DFT results

GGA-PBEsol run on PtNi2 (Immm), (100) surface, 5.3 Å film finished: magnetization M = 0.66 μB per atom
HSE06@PBE run on indium(I) chloride(100) surface (No. 63), 6.4-Å-thick slab finished: calculated E_g^dir = 2.595 eV
GGA-PBEsol run on AgSe (F-43m), (110) surface, 10.3 Å film finished: ⟨d_NN⟩ = 2.508 Å, slab thickness between the outermost nuclei = 8.674 Å, minimum distance between any two atoms = 2.497 Å
HSE06 run on zinc-blende AlAs (F-43m), (110) surface, 6.0 Å film finished: calculated electronic band gap = 0.85 eV [observed: bulk AlAs (zincblende, F-43m): band gap 2.13 eV (300 K)]
PBE+D3(BJ) run on MgZnAsCl (No. 156) (remark: doubtful) finished: G_H = 9.58 GPa, VRH Young's modulus = 25.98 GPa, elastic stiffness constant C11 = 75.51 GPa, elastic stiffness constant C12 = 56.12 GPa, elastic stiffness constant C13 = 18.37 GPa, elastic stiffness constant C33 = 20.62 GPa
LDA run on Ni-Cu-Au-In compound Ni4CuAuIn6 (No. 71) (remark: doubtful: it includes the strain energy of another functional's geometry) finished: formation energy = -0.15 eV atom⁻¹
GGA-PBE run on hafnium, (10-10) surface slab, thickness ~11 Å, Sc replacing the outermost Hf atoms finished: ⟨d_NN⟩ = 3.089 Å, thickness d from the bottommost to the topmost atom = 9.325 Å, nearest-neighbour distance from a substitution site to the rest of the slab = 3.181 Å
GGA-PBE run on titanium nickel silicide TiNiSi2 (No. 31) finished: formation energy = -0.55 eV atom⁻¹
LDA run on yttrium scandium nitride YSc2N3 (No. 164), Hf_Sc center, 1/8 substitution finished: unit cell dimension a = 3.226 Å, c-axis lattice parameter = 7.922 Å, average distance from the dopant site to its 6 nearest neighbors = 2.217 Å, change in average atomic volume = -0.202 %
GGA-PBE run on Zr2CN (P4/mmm) finished: near-Fermi-level density of states (DOS, window half-width ≈ 0.4 eV) = 0.259 states/eV per atom, alloy formation enthalpy from the Fm-3m parent compounds ZrN and ZrC = -47.86 meV per atom
PBE+D3(BJ) run on Ga2TeSe (R3m), sheet, 1 layer (remark: doubtful) finished: E_vac − E_CBM = 3.81 eV
MACE-MPA-0+D3(BJ) (machine-learned potential) run on thortveitite (scandium disilicate) (No. 12), (110) slab, 5.1-Å-thick slab finished: surface energy = 1.20 J m⁻²
AM05 run on chromium(111) surface (No. 229), 4.9-Å-thick slab finished: near-Fermi-level density of states (DOS, window half-width ≈ 0.2 eV) = 1.282 states/eV per atom
non-SCC DFTB+LJ (tight binding) run on boron nitride (No. 42), 2D form, thickness of 2 layers finished: conduction-band effective mass = 0.52 m_0
GGA-PBEsol run on VW2Si4Ge2 (No. 8) finished: mean interatomic distance between silicon and its 10 nearest neighbouring atoms = 2.629 Å, mean interatomic distance between germanium and its 10 nearest neighbouring atoms = 2.640 Å
PET-OMat-S+D3(BJ) (machine-learned potential) run on indium monosulfide (No. 160), 2D form, thickness of 4 layers finished: cleavage energy E_cl = 0.32 J m⁻²